Calculated properties

formula, case, method, remark, result
the aqueous cleavage of the Ti-O bond of TiF3-OTi(OH)3 (a cluster model of TiO2) by HF2⁻, "3 further explicit waters, etchant at 1 mol/L, a second alternative to the lowest path found, a path on which the metal first binds the new group", LC-ωPBE-D3(BJ)/SMD//B3LYP-D4, "this method missed its lab check; the metal has fewer neighbors than in many solids, so may react far more easily than its film; the metal may hold too few waters; ωB97M-V's barriers on metals are below measured ones; forms with a further bridge, which can be much lower, were left out", Gibbs free energy of activation ΔG‡ at 25 °C for the greatest climb from the reactants or any previously reached minimum 67.4 kJ mol⁻¹
wet-etch reaction in which liquid water breaks the Si-Si bond of silicon modeled as a Si(SiH3)(OH)2-SiH3 cluster, "in neat water with 2 additional explicit waters, direct route without adduct formation", ωB97M-V/C-PCM//B3LYP-D4, this method missed its lab check; a lower path may exist, "Gibbs free energy of activation ΔG‡ at 25 °C for the greatest climb from the reactants or any previously reached minimum 102.8 kJ mol⁻¹; log10 k (Eyring, per bond, k in s⁻¹, 25 °C, pure water) -5.2"
oxidative attack of H2O2 together with HF on the Si–Si bond of the silicon model cluster SiH(SiH3)F-SiH3 in water, "1 mol dm⁻³ preassociated etchant, 3 further water molecules treated explicitly, oxidation in more than one elementary step", PBE0-D3(BJ)/SMD//B3LYP-D4, this method missed its lab check, Gibbs free energy of activation ΔG‡ at 25 °C for the greatest climb from the reactants or any previously reached minimum 73.8 kJ mol⁻¹; common logarithm of the transition-state theory (TST) rate per bond per second with 1 molar pre-associated etchant at 25 °C -0.1
the aqueous cleavage of the In-N bond of InCl2(H2O)-NHIn(OH)2(H2O) (a cluster model of InN) by H2O2 (keeping its O-O bond), "3 further explicit waters, etchant at 1 mol/L, a path on which the metal first binds the new group", r²SCAN-D4/SMD//B3LYP-D4, "this method missed its lab check; the metal has fewer neighbors than in many solids, so may react far more easily than its film; the metal may hold too few waters; ωB97M-V's barriers on metals are below measured ones; forms with a further bridge, which can be much lower, were left out", Gibbs free energy of activation ΔG‡ at 25 °C for the greatest climb from the reactants or any previously reached minimum 59.0 kJ mol⁻¹; log10 of the Eyring rate constant per bond (s⁻¹) at 25 °C and 1 M etchant 2.5
aqueous oxidation of the Ge-H bond of GeH3-H by peracetic acid with HF, "3 additional explicit water molecules, 1 M preassociated etchant, single-step oxidation", ωB97M-V/C-PCM//B3LYP-D4, "this method missed its lab check; B3LYP-D4 and ωB97M-V disagree, so the saddle may be misplaced; probably too high, as this functional overestimates saddles with a long O-O bond; ωB97M-V's barriers for Ge and SiGe are far above those from measured etch rates", Gibbs free energy of activation ΔG‡ at 25 °C for the greatest climb from the reactants or any previously reached minimum 147.2 kJ mol⁻¹; common logarithm of the transition-state theory (TST) rate per bond per second with 1 molar pre-associated etchant at 25 °C -13.0
aqueous oxidation of the Si-Sb bond of SiH2(OH)-SbH2 (a cluster model of antimony-doped silicon) by H2O2 with NH3, "3 extra explicit water molecules, etchant 1 M with components pre-complexed, non-lowest alternative, multi-step oxidation", ωB97M-V/C-PCM//B3LYP-D4, this method missed its lab check, Gibbs free energy of activation ΔG‡ at 25 °C for the greatest climb from the reactants or any previously reached minimum 58.6 kJ mol⁻¹
aqueous-phase hydrolysis of the In-P linkage by water in the In(OH)2(H2O)-PH2 cluster representing InP, "model with 4 extra explicit waters, bond hydrolysis in pure water", r²SCAN-D4/SMD//B3LYP-D4, "this method missed its lab check; the metal has fewer neighbors than in many solids, so may react far more easily than its film; the metal may hold too few waters; ωB97M-V's barriers on metals are below measured ones", "Gibbs free energy of activation ΔG‡ at 25 °C for the greatest climb from the reactants or any previously reached minimum 84.0 kJ mol⁻¹; log10 k (Eyring, per bond, k in s⁻¹, 25 °C, pure water) -1.9"
"aqueous cleavage of the Si-H bond of SiH-H on an edge of a ten-atom cage cut from silicon and capped with H, as on a (100) face (a cluster model of silicon) by F⁻ with NH4⁺", "extra explicit H2O: 3, etchant: 1 mol/L, preassociated, pathway: direct, no adduct", PBE0-D3(BJ)/SMD//B3LYP-D4, this method missed its lab check; a lower path may exist, Gibbs free energy of activation ΔG‡ at 25 °C for the greatest climb from the reactants or any previously reached minimum 92.2 kJ mol⁻¹; common logarithm of the transition-state theory (TST) rate per bond per second with 1 molar pre-associated etchant at 25 °C -3.4
aqueous cleavage of the Si-H bond of SiH3-H by F⁻ with NH4⁺, "1 M pre-complexed etchant, +3 explicit H2O, associative route", LC-ωPBE-D3(BJ)/SMD//B3LYP-D4, this method missed its lab check, Gibbs free energy of activation ΔG‡ at 25 °C for the greatest climb from the reactants or any previously reached minimum 92.1 kJ mol⁻¹; common logarithm of the transition-state theory (TST) rate per bond per second with 1 molar pre-associated etchant at 25 °C -3.3
"aqueous-phase HO2⁻ oxidation of the Si-H bond, with SiH2(NH2)-H as a cluster model of hydrogen-rich nitride or polysilazane", "3 additional explicit water molecules, 1 M etchant, stepwise oxidation, alternative to the lowest pathway found", r²SCAN-D4/SMD//B3LYP-D4, "this method missed its lab check; rough, as a constrained structure stands in for a saddle", Gibbs free energy of activation ΔG‡ at 25 °C for the greatest climb from the reactants or any previously reached minimum 45.9 kJ mol⁻¹
the aqueous oxidation of the Ge-Ge bond of GeH2(GeH3)-GeH3 (a cluster model of germanium) by H2O2 with F⁻, "3 further explicit waters, etchant at 1 mol/L, its parts already together, one-step oxidation", ωB97M-V/C-PCM//B3LYP-D4, this method missed its lab check; ωB97M-V's barriers for Ge and SiGe are far above those from measured etch rates, Gibbs free energy of activation ΔG‡ at 25 °C for the greatest climb from the reactants or any previously reached minimum 161.2 kJ mol⁻¹; common logarithm of the transition-state theory (TST) rate per bond per second with 1 molar pre-associated etchant at 25 °C -15.5
"the aqueous cleavage of the Si-Si bond of SiHF-Si on an edge of a ten-atom cage cut from silicon and capped with H, as on a (100) face (a cluster model of silicon) by acid hydrolysis with H3O⁺", "3 further explicit waters, etchant at 1 mol/L, an alternative to the lowest path found, direct path with no adduct", LC-ωPBE-D3(BJ)/SMD//B3LYP-D4, "this method missed its lab check; probably too high, as the hydronium must stay beside the bond", Gibbs free energy of activation ΔG‡ at 25 °C for the greatest climb from the reactants or any previously reached minimum 165.6 kJ mol⁻¹
the aqueous cleavage of the Ge-Se bond of GeH2(OH)-SeGeH3 (a cluster model of GeSe) by acid hydrolysis with H3O⁺, "3 further explicit waters, etchant at 1 mol/L, associative path", r²SCAN-D4/SMD//B3LYP-D4, "this method missed its lab check; probably too high, as the hydronium must stay beside the bond", Gibbs free energy of activation ΔG‡ at 25 °C for the greatest climb from the reactants or any previously reached minimum 100.0 kJ mol⁻¹; log10 of the Eyring rate constant per bond (s⁻¹) at 25 °C and 1 M etchant -4.7
the aqueous cleavage of the Al-N bond of AlCl2(H2O)-NHAl(OH)2(H2O) (a cluster model of AlN) by H2O2 (keeping its O-O bond), "3 further explicit waters, etchant at 1 mol/L, a path on which the metal first binds the new group", ωB97M-V/C-PCM//B3LYP-D4, "this method missed its lab check; the metal has fewer neighbors than in many solids, so may react far more easily than its film; the metal may hold too few waters; ωB97M-V's barriers on metals are below measured ones; forms with a further bridge, which can be much lower, were left out", Gibbs free energy of activation ΔG‡ at 25 °C for the greatest climb from the reactants or any previously reached minimum 75.2 kJ mol⁻¹; log10 of the Eyring rate constant per bond (s⁻¹) at 25 °C and 1 M etchant -0.4
the aqueous oxidation of the Si-Sn bond of SiH3-SnH3 (a cluster model of SiGeSn) by H2O2, "3 further explicit waters, etchant at 1 mol/L, a second alternative to the lowest path found, multistep oxidation", DLPNO-CCSD(T)/CBS//B3LYP-D4 plus ωB97M-V/SMD solvation, this method missed its lab check, Gibbs free energy of activation ΔG‡ at 25 °C for the greatest climb from the reactants or any previously reached minimum 128.8 kJ mol⁻¹
Si-Ge bond oxidation in an aqueous medium with HO2⁻ as the oxidant (SiGe represented by a Si(GeH3)(SiH3)(OH)-GeH3 cluster), "1 M etchant, +3 explicit H2O, multi-step oxidation", r²SCAN-D4/SMD//B3LYP-D4, this method missed its lab check; ωB97M-V's barriers for Ge and SiGe are far above those from measured etch rates, Gibbs free energy of activation ΔG‡ at 25 °C for the greatest climb from the reactants or any previously reached minimum 38.3 kJ mol⁻¹; log10 of the Eyring rate constant per bond (s⁻¹) at 25 °C and 1 M etchant 6.1